| Formula | System | Method | Remark | Formation energy at the electrode's Fermi level (against fcc Al and bcc Mo) [eV] |
|---|---|---|---|---|
| Al on Mo's site in a stack of amorphous SiO2 between Mo(110) electrodes with 1.8 more O per nm² | in the electrode's outer plane at interface 1, at a site bonded to 6 Mo + 2 O, 8.9×10¹³ per cm² | DFT (PBEsol) | one site in one model; includes a wider rearrangement of the stack; not checked against measurements | -0.95 |